{"formula": "tetragonal NaBi", "sg": "P4/mmm", "case": "at p = 0.5 GPa", "xc": "revPBE", "density of states within about 0.2 eV of the Fermi level [states/eV per atom]": 0.383, "mean Fermi velocity [10⁵ m/s]": 10.03}
{"formula": "tetragonal CSi2", "sg": "I-4m2", "xc": "DFT (PBEsol)", "density of states within about 0.2 eV of the Fermi level [states/eV per atom]": 0.216, "shear modulus (Hill average) [GPa]": 71.90, "Young's modulus (Hill average) [GPa]": 187.0, "elastic constant C11 [GPa]": 212.1, "elastic constant C12 [GPa]": 107.4, "elastic constant C13 [GPa]": 125.0}
{"formula": "cubic Ba2ScRuO6", "sg": "Fm-3m", "xc": "DFT (PBEsol)", "density of states within about 0.2 eV of the Fermi level [states/eV per atom]": 0.259, "spin polarisation near the Fermi level [%]": 26.05}
{"formula": "rhombohedral BiRuO3", "sg": "R3c", "case": "+1.5% [0001] uniaxial strain, lateral dimensions fixed", "xc": "r2SCAN+rVV10", "density of states within about 0.2 eV of the Fermi level [states/eV per atom]": 0.669}
{"formula": "Nb3SnSe2S6", "case": "freestanding sheet, biaxial in-plane strain ε = +3%", "xc": "DFT (PBE)", "remark": "doubtful", "density of states within about 0.2 eV of the Fermi level [states/eV per atom]": 0.374}
{"formula": "calcite-type FeCO3", "xc": "DFT-LDA", "density of states within about 0.2 eV of the Fermi level [states/eV per atom]": 1.021, "spin polarisation near the Fermi level [%]": -100, "largest spin moment on one atom [μB]": 3.556, "measured": "ordered moment 5 μB (calcite type, for Fe, neutron diffraction)"}
{"formula": "hexagonal Co3Si", "sg": "P63/mmc", "case": "treated as non-magnetic", "xc": "r2SCAN meta-GGA", "density of states within about 0.2 eV of the Fermi level [states/eV per atom]": 0.913}
{"formula": "orthorhombic ZrSnS4", "sg": "Cmmm", "xc": "AM05", "density of states within about 0.2 eV of the Fermi level [states/eV per atom]": 0.086}
{"formula": "hexagonal LaB2", "sg": "P6/mmm", "xc": "optB88-vdW", "density of states within about 0.2 eV of the Fermi level [states/eV per atom]": 0.593, "mean Fermi velocity [10⁵ m/s]": 5.047}
{"formula": "tetragonal YTiGe", "sg": "P4/nmm", "xc": "r2SCAN meta-GGA", "density of states within about 0.2 eV of the Fermi level [states/eV per atom]": 0.923}
{"formula": "orthorhombic W3Nb2", "sg": "Fmmm", "xc": "r2SCAN meta-GGA", "density of states within about 0.2 eV of the Fermi level [states/eV per atom]": 0.524}
{"formula": "orthorhombic Pt3Pd", "sg": "Cmmm", "case": "uniaxially strained by +1% along [100]", "xc": "AM05", "density of states within about 0.2 eV of the Fermi level [states/eV per atom]": 1.812}